Simulation summary

## the transition state of the gas-phase protolysis ReCl5 + (CH3)3CNH2 → Re((CH3)3CNH)Cl4 + HCl, triplet path
ωB97X-V results
breaking rhenium–chlorine bond distance: 2.73 Å
MBO of the breaking Re–Cl bond: 0.44
breaking hydrogen–nitrogen bond distance: 1.49 Å
MBO of the breaking H–N bond: 0.23
Re-N distance (forming bond): 1.98 Å
forming-bond Re-N Mayer BO: 0.97